First-principles data

When the reaction Mo((CH3)3CN)2* + O* → Mo(CH3C(CH2)(CH3)N)((CH3)3CN)* + OH* on Mo(111) is calculated with r2SCAN+rVV10//rev-vdW-DF2 (remark: this method puts whole depositions too far uphill), the energy of reaction with all species adsorbed separately is 0.54 eV.

When the reaction CH3CH2O* → CH3CHO* + H* on Ru(0001) is calculated with r2SCAN+rVV10//rev-vdW-DF2 (remark: not checked against measurements), the energy of reaction with all species adsorbed separately is -0.02 eV.